Calculated properties

- a-InGaZnO4 (cooling rate 3 K/ps), Zn atom (with a share of the trapped electrons; neighbours O at 1.97, 2.03 and 2.18 Å; nearest metal Ga at 2.44 Å; 1.89 Å from the defect) at an O vacancy holding one H (charge -1; as H on metal; the missing O was bonded to 1 In, 1 Ga and 2 Zn; nearest metals Ga at 1.7 Å, Zn at 1.9 Å, In at 2.4 Å, Zn at 2.5 Å and Ga at 3.5 Å): HSE06 on r²SCAN geometries (remark: such values missed their lab check; a learned potential made the glass; it may ionize in a larger cell; metals trap two of the electrons, and in HSE06 such forms are almost never as stable as charge +1; the sign means little, as η is near 1) electric quadrupole interaction constant C_Q(⁶⁷Zn) -18.3 MHz, asymmetry parameter η of the electric field gradient tensor 0.91
- atomic H adsorbed on α-cristobalite SiO2(101) with 2.4 OSiMe3 and 2.4 OH per nm², coverage 0.61 per nm², reacted: CH4 (with CH3 from the surface, unbound): HSE06-D3//r²SCAN+rVV10 (remark: not checked against measurements; one of several forms of this termination; other products may be lower) reaction energy for chemisorption from the gas, with reaction at the surface (negative = exothermic) -1.08 eV
- ligand loss from adsorbed Ru(cyclo[CCHCHCHCHCH])(chd) to give Ru(chd)* and cyclo[CCHCHCHCHCH]* on Ru(10-15), chd: 1,3-cyclohexadiene: r²SCAN+rVV10//rev-vdW-DF2 (remark: this method puts whole depositions too far uphill) ΔEr (each adsorbed species calculated separately) -0.38 eV
- ZnEt2 adsorbed on amorphous HfO2 with 6.7 F per nm², coverage 0.84 per nm², intact: r²SCAN+rVV10 (remark: one small patch, and a learned potential made the glass; the surface is metastable, as it has a lower form; a bond of the surface opens) deformation energy of the surface 0.39 eV, adsorbate deformation energy 0.47 eV, interaction energy between the distorted adsorbate and distorted surface -2.08 eV, ΔEc,nl on adsorption (nonlocal dispersion term) -0.55 eV